Calculated properties

| crystal | symmetry | theory | interband ε2 (3 eV) | interband ε2 (5 eV) |
|---|---|---|---|---|
| SrMg<sub>3</sub>Pd<sub>2</sub> | P6/mmm | r²SCAN | 5.1 | 3.1 |
| Ti<sub>4</sub>ZnInC<sub>2</sub> | P-6m2 | r²SCAN | 14 | 11 |